Computed values

crystal; space group; case; functional; hole effective mass mh* harmonically averaged over directions [m_e]
ordered In₀.₄Sc₀.₂Al₀.₄N; I-4m2; with the lattice vectors of In₂GaAl₂N₅; DFT-PBEsol; 0.842